r²SCAN run on amorphous In-Zn-O with In:Zn = 5:1, O atom (bonded to 3 In and 1 Zn; 2.65 Å from the defect) at an O vacancy (charge +2; the missing O was bonded to 3 In and 1 Zn; nearest metals In at 2.2 Å, In at 2.3 Å, Zn at 2.7 Å, In at 2.7 Å and In at 3.4 Å) (remark: not checked against measurements; a learned potential made the glass; without the cell's charged background, about 0.2 eV higher per unit of positive charge; with the core hole its sign may differ) finished: initial-state O 1s binding-energy shift (relative to its element's mean in the defect-free film) = 0.46 eV, initial-state O 1s binding-energy shift (relative to the same atom without the defect) = 0.46 eV
r²SCAN run on amorphous Ga-Zn-O with Ga:Zn = 1:2, O atom (of a hydroxyl; neighbours Ga at 1.91 Å (which has 4 O), Zn at 1.96 Å (3 O), Zn at 2.18 Å (5 O); H at 1.008 Å; 1.01 Å from the defect) at an O vacancy holding two H (charge +2; as one H on metal and a hydroxyl; the missing O was bonded to 1 Ga and 3 Zn; nearest metals Zn at 1.7 Å, Zn at 2.0 Å, Zn at 2.9 Å, Ga at 3.0 Å and Zn at 3.1 Å) (remark: not checked against measurements; a learned potential made the glass; includes a lasting rearrangement of the glass; without the cell's charged background, about 0.2 eV higher per unit of positive charge; with the core hole its sign may differ) finished: initial-state O 1s binding-energy shift (relative to its element's mean in the defect-free film) = 0.88 eV, initial-state O 1s binding-energy shift (relative to the same atom without the defect) = 1.44 eV
r²SCAN run on amorphous Ga-Zn-O with Ga:Zn = 5:1, O atom (neighbours Ga at 1.86 Å (which has 4 O), Ga at 1.91 Å (4 O), Ga at 2.06 Å (5 O); 1.6 Å from the defect) at an O vacancy (charge +2; the missing O was bonded to 2 Ga and 1 Zn; nearest metals Ga at 2.0 Å, Ga at 2.1 Å, Zn at 2.5 Å, Ga at 3.6 Å and Zn at 3.7 Å) (remark: not checked against measurements; a learned potential made the glass; without the cell's charged background, about 0.2 eV higher per unit of positive charge; with the core hole its sign may differ) finished: initial-state O 1s binding-energy shift (relative to its element's mean in the defect-free film) = 0.87 eV, initial-state O 1s binding-energy shift (relative to the same atom without the defect) = 1.32 eV
r²SCAN run on amorphous In-Ga-O with In:Ga = 1:1, O atom (bonded to 3 In and 1 Ga; 3.66 Å from the defect) at an O vacancy holding one H (charge -1; as H on metal; the missing O was bonded to 3 In and 1 Ga; nearest metals In at 1.6 Å, Ga at 1.7 Å, In at 2.4 Å, In at 2.4 Å and Ga at 3.6 Å) (remark: not checked against measurements; a learned potential made the glass; metals trap two of the electrons, and in HSE06 such forms are almost never as stable as charge +1; without the cell's charged background, about 0.2 eV higher per unit of positive charge; with the core hole its sign may differ) finished: initial-state O 1s binding-energy shift (relative to its element's mean in the defect-free film) = -0.03 eV, initial-state O 1s binding-energy shift (relative to the same atom without the defect) = -0.07 eV
r²SCAN run on amorphous In-Zn-O with In:Zn = 1:3, O atom (bonded to 4 Zn; 3.18 Å from the defect) at an O vacancy with one H 3.2 Å away (charge -1; as H on metal; the missing O was bonded to 4 Zn; the metals nearest to the vacant site are Zn at 1.5 Å, Zn at 1.6 Å, Zn at 2.0 Å, Zn at 2.7 Å and Zn at 3.2 Å) (remark: not checked against measurements; a learned potential made the glass; it may ionize in a larger cell; metals trap two of the electrons, and in HSE06 such forms are almost never as stable as charge +1; without the cell's charged background, about 0.2 eV higher per unit of positive charge; with the core hole its sign may differ) finished: initial-state O 1s binding-energy shift (relative to its element's mean in the defect-free film) = 0.10 eV, initial-state O 1s binding-energy shift (relative to the same atom without the defect) = -0.02 eV
r²SCAN run on glassy InGaZnO4, O atom (bonded to 2 In, 1 Ga and 1 Zn; 2.57 Å from the defect) at an O vacancy (charge +2; the missing O was bonded to 3 In; nearest metals In at 2.1 Å, In at 2.2 Å, In at 2.4 Å, Ga at 3.2 Å and In at 3.3 Å) (remark: not checked against measurements; a learned potential made the glass; without the cell's charged background, about 0.2 eV higher per unit of positive charge; with the core hole its sign may differ) finished: initial-state O 1s binding-energy shift (relative to its element's mean in the defect-free film) = 1.02 eV, initial-state O 1s binding-energy shift (relative to the same atom without the defect) = 0.90 eV
r²SCAN run on amorphous In-Ga-O with In:Ga = 2:1, O atom (bonded to 3 Ga; 3.96 Å from the defect) at interstitial H (charge -1; as H on metal; nearest metals Ga at 1.6 Å, In at 2.5 Å, In at 2.8 Å, In at 3.0 Å and Ga at 3.2 Å) (remark: not checked against measurements; a learned potential made the glass; usually not the lowest form at this charge; without the cell's charged background, about 0.2 eV higher per unit of positive charge; with the core hole its sign may differ) finished: initial-state O 1s binding-energy shift (relative to its element's mean in the defect-free film) = 0.46 eV, initial-state O 1s binding-energy shift (relative to the same atom without the defect) = 0.00 eV
r²SCAN run on amorphous Ga-Zn-O with Ga:Zn = 2:1, O atom (bonded to 2 Ga and 1 Zn; 3.48 Å from the defect) at an O vacancy holding two H (charge +2; as one H on metal and a hydroxyl; the missing O was bonded to 2 Ga and 1 Zn; nearest metals Zn at 1.7 Å, Ga at 1.8 Å, Ga at 3.1 Å, Ga at 3.3 Å and Ga at 3.3 Å) (remark: not checked against measurements; a learned potential made the glass; includes a lasting rearrangement of the glass; without the cell's charged background, about 0.2 eV higher per unit of positive charge; with the core hole its sign may differ) finished: initial-state O 1s binding-energy shift (relative to its element's mean in the defect-free film) = -0.32 eV, initial-state O 1s binding-energy shift (relative to the same atom without the defect) = -0.31 eV